First-principles data

When an O atom (bonded to 3 In at 2.08 to 2.17 Å; 6.4 Å into the amorphous In2O3 from the interface) in a stack of amorphous HfO2 on amorphous In2O3 is calculated with PBEsol ΔSCF on HSE06 geometries (remark: atoms' shifts narrowly missed their lab check; one small model of the interface), the O 1s chemical shift from the average binding energy in the bulk-like region of the amorphous In$_2$O$_3$ is -0.02 eV, the initial-state contribution to the O 1s core-level shift relative to the mean line inside the amorphous In$_2$O$_3$ is -0.01 eV and the final-state contribution to the O 1s core-level shift relative to the mean line inside the amorphous In$_2$O$_3$ is -0.01 eV. When a slab model of the monoclinic Hf$_{0.5}$Zr$_{0.5}$O$_2$ (-101) surface (P21/c, free-standing, 8 cation layers) (cations ordered in alternating Hf and Zr planes, 3 NH$_3$ per surface, in-plane cell area 35 Å²) is calculated with one-shot HSE06 on r2SCAN+rVV10 orbitals and geometries (remark: not checked against measurements; some molecules are loosely bound and turn easily; sensitive to the arrangement of H), the change in ionization potential relative to the bare film (from the bulk VBM, averaged over both surfaces) is -1.84 eV. When interstitial As in B-Ta2O5 [C2/c] is calculated with G0W0 from r2SCAN + r2SCAN relaxation energies (remark: a lower state may be missing; an unsure finite-size correction; the host's gap is unsure; not converged with the cell's size; not checked against measurements), the (5+/3+) charge transition level above the VBM is 2.71 eV. When the reaction Ru(EtCp)2 → C14H17Ru* + H* (by C-H scission; Ru(EtCp)2 = bis(ethylcyclopentadienyl)ruthenium) at a full inhibitor layer of pivalic acid (bound by tBuCOOH → C5H9O2* + ½ H2; 3.8 per nm²), less one molecule per cell, on Ru (0001), bare (supercell area of 1.57 nm²) is calculated with rev-vdW-DF2//r2SCAN+rVV10 (remark: not checked against measurements; the inhibitors move aside, over an unknown barrier), the reaction energy before product desorption, relative to the separated reactants is -0.14 eV. When Ge-H bond cleavage in GeH$_2$(SiH$_3$)-H (a cluster model of SiGe) by F⁻ in aqueous solution (extra explicit H2O: 3, etchant: 1 mol/L, pathway: direct, no adduct) is calculated with ωB97M-V/C-PCM//B3LYP-D4 (remark: this method missed its lab check), the Gibbs energy change ΔG for forming the prereaction complex from the separated reactants at 25 °C is 42.3 kJ/mol, the activation free energy ΔG‡ for Ge–H scission with Ge–F bond formation and H transfer at 25 °C (referenced to infinitely separated reactants) is 178.6 kJ/mol and the product-complex free energy at 25 °C, referenced to the free reactants is 47.1 kJ/mol. We ran PBE0-D3(BJ) on the gas-phase reaction cyclo[CH2CH2CH2CH2CHCH] → chd + H2 (chd: 1,3-cyclohexadiene) (remark: not checked against measurements) and found that its reaction enthalpy at 298 K is 126.4 kJ/mol and its reaction entropy at 298 K and 1 bar is 124 J/(mol K). When an O atom (bonded to 1 In, 1 Ga and 2 Zn at 1.81 to 2.17 Å) in a-In–Ga–Zn–O with cation ratio In:Ga:Zn = 4:1:1 (defect-free, melt-quenched sample 2) is calculated with LAK on r2SCAN geometries (remark: such values missed their lab check; a learned potential made the glass), the ¹⁷O NMR quadrupolar coupling parameter C_Q is 2.95 MHz. We ran DFT-r2SCAN on polar orthorhombic (Pca21) HfO$_2$ with Ti on 6.25% of the cation sites (coherent with the (111) plane of the polar phase at -3% biaxial strain, in its own most stable orientation, one SQS supercell (Hf$_{30}$Ti$_2$O$_{64}$)) (remark: not checked against measurements) and found that its total energy relative to the ferroelectric orthorhombic (Pca2_1) film is -1.0 meV per formula unit. When the elementary step CH$_3$C(O)O* + O* → CH$_2$C(O)O* + OH* on Mo(110) is calculated with harmonic transition-state theory on RPBE//rev-vdW-DF2, the log10 k$_{fwd}$ (s⁻¹ per site, unit coverages) at 200 °C is -2.0, the log10 k$_{fwd}$ (s⁻¹ per site, unit coverages) at 300 °C is 0.6, the log10 k$_{fwd}$ (s⁻¹ per site, unit coverages) at 400 °C is 2.4 and the log10 of the backward rate constant in site⁻¹ s⁻¹ at 300 °C and unit coverages is 9.6. We ran r2SCAN+rVV10 on a Si atom (in H3OSi; bonded to 2 H and O, and to O of the surface) of the adsorbed product of the step O-SiH2I* + H2O → O-SiH2(OH)* + HI (earlier: SiH2I2 binds at O-H and loses I as HI) on non-crystalline SiO$_2$ carrying 4.1 OH per nm² of surface (surface coverage 0.69 nm⁻²) (remark: one small patch, and a learned potential made the glass; the surface is metastable, as it has a lower form; the product may have lower forms) and found that its d$_{min}$(Si–H) is 1.47 Å, its distance from Si to its farthest bonded H neighbor is 1.48 Å, its silicon–oxygen bond length is 1.64 Å, its length of the Si-O bond to the substrate is 1.64 Å and its height h above the top non-H atom of the adsorbate-free slab is 0.9 Å. When Zr on the Si site (Zr$_{Si}$) in β-carborundum (electrically neutral) is calculated with DFT-PBEsol (remark: from a small supercell, whose images affect the defect strongly), the on-site IFC of Zr (isotropic) is 25.1 eV/Å². When the reaction IrHCl(g) + e⁻ → IrH(g) + Cl⁻(g) is calculated with ωB97M-V//ωB97X-D3(BJ) (remark: not checked against measurements), the thermochemical threshold at 0 K is -0.18 eV. When an O atom (neighbours Ga at 1.98 Å (which has 6 O), Ga at 1.99 Å (4 O), In at 2.26 Å (5 O), In at 2.47 Å (5 O); 2.49 Å from the defect) at an O vacancy holding one H (charge -1; as H on metal; the missing O was bonded to 1 In, 1 Ga and 2 Zn; nearest metals Ga at 1.9 Å, In at 2.2 Å, Zn at 2.2 Å, Zn at 2.7 Å and Zn at 3.6 Å) in a-InGaZnO$_4$ cooled at a rate of 270 × 10¹² K/s is calculated with HSE06 on r2SCAN geometries (remark: such values missed their lab check; a learned potential made the glass; it may ionize in a larger cell; metals trap two of the electrons, and in HSE06 such forms are almost never as stable as charge +1), the ¹⁷O NMR quadrupolar coupling parameter C_Q is 3.47 MHz and the asymmetry η$_Q$ of the quadrupole coupling tensor is 0.65. When the etch step *HfF2 + HF(g) → *HfF2-F + H (on 1 O) (HF splitting its H-F bond; once the site has reacted with 2 HF) on clean a-HfO$_2$ (cell area 1.19 nm²) is calculated with r2SCAN+rVV10 (remark: one patch of a glass that a learned potential made; the reference surface relaxed to a lower form; the site starts with other ligands than the equation's), the r(Hf–F) for the newly formed bond, product is 2.34 Å. When an N atom (bonded to 2 Si at 1.63 to 1.64 Å with an angle of 144°; 2.7 Å into the amorphous Si3N4 from the interface) in a stack of Si3N4 on Si(111) is calculated with HSE06 ΔSCF (remark: atoms' shifts narrowly missed their lab check; one small model of the interface), the N 1s chemical shift from the average binding energy in the bulk-like region of the amorphous Si$_3$N$_4$ is -2.31 eV. When the aqueous reaction H2O2 + GeHF(GeH3)2 → H2O + GeHF(GeH3)(OGeH3) (undissociated molecules at 1 mol/L in pure water, no explicit solvent) is calculated with ωB97M-V/SMD//B3LYP-D4 (remark: checked against only a few measurements), the free-energy change ΔG from reactants to products at 25 °C is -367.5 kJ/mol and the electronic reaction energy ΔE is -383.1 kJ/mol.